Within DFT-PBEsol, Cd5SSe4 (space group R3m, rhombohedral) (using the Hg5SSe4 cell parameters) is found to have an average nearest-neighbour interatomic distance of 2.625 Å and a mean Cd-site bond distance (CN = 4) of 2.640 Å.
AgB2LiSi2 (space group P-3m1, trigonal) (using the LiCuB2Si2 cell parameters) was studied in DFT-PBE, where its average nearest-neighbour interatomic distance equals 2.213 Å and its mean Ag-site bond distance (CN = 12) equals 2.831 Å.
Within DFT-PBEsol, ilmenite-type MnGeO3 (space group R-3) (+2% uniaxial strain along [0001], other dimensions held) is found to have an average nearest-neighbour interatomic distance of 1.936 Å, a shortest bond length from O to its first coordination sphere of 1.899 Å and a maximum first-shell O–neighbour separation r_max of 2.088 Å.
A two-dimensional (2D) nanosheet of Ga3S2Te (ΔL/L_0 = +3% along the in-plane direction orthogonal to a shortest lattice vector, other dimensions clamped) was studied in DFT-PBE, where its average nearest-neighbour interatomic distance equals 2.446 Å, its out-of-plane distance between the outermost atoms equals 5.300 Å, its shortest bond length from S to its first coordination sphere equals 2.393 Å and its maximum first-shell S–neighbour separation r_max equals 2.419 Å.
AlN3ScY (space group Imm2, orthorhombic) (+3.6% [001] uniaxial strain, lateral dimensions fixed) was studied in DFT (r2SCAN), where its average nearest-neighbour interatomic distance equals 2.183 Å, its shortest bond length from Y to its first coordination sphere equals 2.332 Å and its maximum first-shell Y–neighbour separation r_max equals 2.439 Å.
Within DFT-PBE, Cr3N4Ta3W2 (space group P4mm, tetragonal) (under biaxial strain of +2.4% in the (001) plane, other dimensions fixed) is found to have an average nearest-neighbour interatomic distance of 2.128 Å, a shortest bond length from Ta to its first coordination sphere of 2.214 Å and a maximum first-shell Ta–neighbour separation r_max of 2.315 Å.
GePt4V (space group P-6m2, hexagonal) (under biaxial strain of +2.4% in the (0001) plane, other dimensions fixed) was studied in DFT (r2SCAN), where its average nearest-neighbour interatomic distance equals 2.614 Å, its shortest bond length from V to its first coordination sphere equals 2.574 Å and its maximum first-shell V–neighbour separation r_max equals 2.905 Å.
Within DFT (r2SCAN), AlAs2In3N2 (space group Cmm2, orthorhombic) (using the In3AlN2P2 cell parameters) is found to have an average nearest-neighbour interatomic distance of 2.146 Å and a mean As-site bond distance (CN = 4) of 2.483 Å.
Within DFT (LDA), MnO6Sr2Ti (space group Fm-3m, cubic) (strained +3.6% in shear between [001] and [110]) is found to have an average nearest-neighbour interatomic distance of 2.029 Å, a shortest bond length from Sr to its first coordination sphere of 2.646 Å and a maximum first-shell Sr–neighbour separation r_max of 2.725 Å.
Within DFT-PBE, NbO4Ru (space group Cmmm, orthorhombic) (strained +2.25% in shear between [001] and [010]) is found to have an average nearest-neighbour interatomic distance of 2.013 Å, a shortest bond length from O to its first coordination sphere of 2.006 Å and a maximum first-shell O–neighbour separation r_max of 2.047 Å.
S2Te2WZr (space group P-6m2, hexagonal) (using the WMoS2Te2 cell parameters) was studied in PBE+D3(BJ), where its average nearest-neighbour interatomic distance equals 2.664 Å and its mean Zr-site bond distance (CN = 6) equals 2.893 Å.
AlCZr2 (space group P63/mmc, hexagonal) (using the Ti2AlC cell parameters) was studied in DFT (r2SCAN), where its average nearest-neighbour interatomic distance equals 2.329 Å and its mean Zr-site bond distance (CN = 3) equals 2.178 Å.
Co4NiSi4V3 (space group Pm, monoclinic) (under biaxial strain of -2.4% in the (001) plane, other dimensions fixed) was studied in DFT-PBE, where its average nearest-neighbour interatomic distance equals 2.288 Å, its shortest bond length from V to its first coordination sphere equals 2.456 Å and its maximum first-shell V–neighbour separation r_max equals 3.062 Å.
Cr3N4Nb (space group P4/mmm, tetragonal) (using the Ti3NbN4 cell parameters) was studied in DFT-PBE (remark: doubtful), where its average nearest-neighbour interatomic distance equals 2.063 Å.
Within DFT (r2SCAN), CrPb2O5 (space group C2/m) (+1.6% uniaxial strain along [100], other dimensions held) is found to have an average nearest-neighbour interatomic distance of 1.891 Å, a shortest bond length from Cr to its first coordination sphere of 1.639 Å and a maximum first-shell Cr–neighbour separation r_max of 1.656 Å.
Within DFT-PBEsol, C7NbTa6 (space group R-3m, rhombohedral) (under biaxial strain of +2% in the (0001) plane, other dimensions fixed) is found to have an average nearest-neighbour interatomic distance of 2.248 Å, a shortest bond length from Ta to its first coordination sphere of 2.240 Å and a maximum first-shell Ta–neighbour separation r_max of 2.255 Å.